Computed values

compound & symmetry & functional & D(E) averaged from about 0.2 eV below to about 0.2 eV above E$_{F}$ [states/eV per atom] & mean Fermi velocity ⟨v$_{F}$⟩ [10⁵ m/s] \\
\hline
orthorhombic MoWN$_{2}$ & Imm2 & PBE & 0.532 & 5.787 \\